DFT results

crystal; symmetry; system; theory; strain normal to the (0001) plane [%]
Ti2Nb2VN5; R3m; +1.5% biaxial strain in the (0001) plane; DFT-LDA; -1.398
trigonal YSc2N3; P-3m1, trigonal; (0001) in-plane biaxial strain of -1.6%; DFT (PBE); 0.711
2H-NbSe2; P63/mmc; +1% biaxial strain in the (0001) plane; r2SCAN+D3(BJ); -0.563
trigonal MgCdNF; P3m1, trigonal; (0001) in-plane biaxial strain of +1.5%; DFT (PBEsol); -1.630
trigonal AgAuB2C2; P-3m1, trigonal; (0001) in-plane biaxial strain of -3%; rev-vdW-DF2; 2.473
Ti2HfCN2; P3m1; -1% biaxial strain in the (0001) plane; DFT (PBE); 0.626
trigonal HfZrTiN3; P3m1, trigonal; (0001) in-plane biaxial strain of -1.5%; DFT (PBE); 1.271
4H-SiC; P6_3mc, hexagonal; (0001) in-plane biaxial strain of -1.2%; DFT (PBE); 0.233